Al4Pt2NiRh [Imm2, #44], uniaxial strain ∥ [010]: -2.4%, transverse dimensions constant
functional: hybrid DFT (HSE06)
theoretical band gap: 0.00 eV

CS2 (carbon bisulfide) [Cmce, #64], pressure: 1 GPa
functional: HSE06+D3
theoretical band gap: 3.86 eV